r2SCAN predicts that BaHg2O2 (C2/m) has a volume per atom of 24.1 Å3/atom. HSE06 predicts that RbAs (#14) has a calculated Eg of 1.30 eV. r2SCAN gives CsLuO2 (#160) a density of 7.96 g cm⁻³, an energy relative to competing phases of 33 meV per atom and an atomization energy per atom of 5.51 eV/atom. In experiments on CsLuO2 (phase not stated), the density is 7.8 g/cm³. r2SCAN predicts that ZnGaON (#26) has a density of 5.86 g cm⁻³, an energy relative to competing phases of 67 meV per atom and an atomization energy per atom of 4.06 eV/atom. r2SCAN+rVV10 gives AlSeF (#187) a calculated Eg of 1.40 eV. r2SCAN predicts that stannite copper cadmium tin sulphide (#121) has an E_f of -0.53 eV/atom. r2SCAN+rVV10 gives Al2Te5 (#12) (remark: without LO-TO splitting) a highest optical phonon frequency at Γ of 380 1/cm. r2SCAN gives BaAg2Bi2 (#65) a volume per atom of 30.0 Å3/atom. r2SCAN+rVV10 gives scheelite-type silver(I) perrhenate a me* of 1.24 m0. HSE06 gives AgZnP (#216) a volume per atom of 17.9 Å3/atom. r2SCAN predicts that TlNi2S3 (#166) has an ε(0) of 22.9. r2SCAN+rVV10 gives rubidium bichromate (#15) a density of 3.44 g cm⁻³, an energy relative to competing phases of -28 meV per atom and an atomization energy per atom of 4.71 eV/atom. When Rb2Cr2O7 (triclinic, P-1) is measured, the density is 3.25 g/cm³ (single crystal, X-ray density, X-ray diffraction).